According to PET-OMAD-S (machine-learned potential), tetragonal Ba$_{2}$TiZrO$_{6}$ (P4/mmm) (+2% uniaxial strain along [100], other dimensions held) has a strain energy of 4.840 meV per atom and a σ$_{uniaxial}$ (tensile > 0) of 5.604 GPa.
According to PBE+D3(BJ), ScTaSe2Te2 (P3m1) (+2% [11-20] uniaxial strain) has a strain energy of 1.560 meV per atom and a σ$_{uniaxial}$ (tensile > 0) of 1.028 GPa.
According to DFT-r2SCAN, trigonal GaAlAs$_{2}$ (P3m1) (+3.6% biaxial strain in the (0001) plane, other dimensions held) has a strain energy of 31.62 meV per atom, a mean in-plane stress σ$_{∥}$ (positive = tensile) of 5.765 GPa and a hole eff. mass (directional harmonic avg.) of 0.221 m_e.
According to PET-OMat-S (machine-learned potential), rhombohedral ZrSi$_{2}$N$_{4}$ (R3m) (+2.4% biaxial strain in the (0001) plane) has a strain energy of 16.03 meV per atom and a mean in-plane stress σ$_{∥}$ (positive = tensile) of 7.701 GPa.